Calculated properties

Formula  Symmetry  Case  Functional  Theoretical band-gap energy [eV]  observed
312 MAX phase Ti3C2Ge  -  -  HSE12  0.00  band gap = 0 eV (MAX phase, a metal, no gap)
In3AlP2Sb2  Cmm2, no. 35  -  AK13  0.98  -
pirquitasite (Ag2ZnSnS4)  I-4, no. 82  -  DD-r²SCANH  1.88  -
GaNbO4  F-43m, no. 216  constrained to the AlNbO4 lattice  Hartree-Fock  13.74  -
IrAl6Si2  P-62m  -  HISS  0.00  -
ordered Mg0.5Zn0.5Se  Pna2_1, no. 33  -  HSE06  3.03  -
Sn3STe4Se  P1  -  rVV10  0.00  -
Rb2LiIrCl6  I4/m, no. 87  -  HSE06  3.00  -
LiSc2TaO6  R3, no. 146  (0001) plane strained biaxially by +2.25%  HSE06  5.87  -
Al4NAs2P  I-4, no. 82  -  r2SCAN  1.30  -
PtAu  P4/mmm, no. 123  3/3 superlattice  HSEsol  0.00  Au0.5Pt0.5 (alloy): band gap = 0 eV (metallic, no gap)
MgHfPtZn  F-43m, no. 216  at 15 GPa  PBEsol  0.00  -
MnPtNi4  Cmmm, no. 65  -1.5% uniaxial deformation along [100]  HSE06  0.00  -
RbAlPH  P6_3mc, no. 186  ε_biax = +3% in the (0001) plane, all other strains zero  rev-vdW-DF2  2.19  -
HfTi5C3N3  P4mm  -  LDA  0.00  -
HfSnS4  P3m1, no. 156  +3% uniaxial deformation along [1-100]  mTASK  2.18  -
MgHfIrAl  F-43m, no. 216  -  LDA  1.04  -
Mg2Cd3SeTe4  R3m, no. 160  -  vdW-DF3-opt1  0.50  -
BiVO4  C2/m, no. 12  constrained to the InVO4 lattice  r²SCAN0  4.17  -
InGaAlN3  P3m1, no. 156  at 2.5 GPa  HSE06  2.00  -
ZrAlB4  Pmmm, no. 47  1/1 superlattice  HISS  0.00  -
MoPd2Au2  P-3m1, no. 164  -  HSE06  0.00  -
La2PdIrGa4  Amm2, no. 38  -  HSE06  0.00  -
LaYSn2  P4/mmm, no. 123  constrained to the LaYAl2 lattice  HISS  0.00  -